| Compound | Space group | Method | Remark | ΔH_mix relative to ZrTi₂TaGe₂ (P4mm) and ZrTi₂MoGe₂ (P4mm) [meV atom⁻¹] |
|---|---|---|---|---|
| Zr₂Ti₄TaMoGe₄ | I4mm, tetragonal | SCAN | doubtful: it includes the strain energy of another functional's geometry | 4.069 |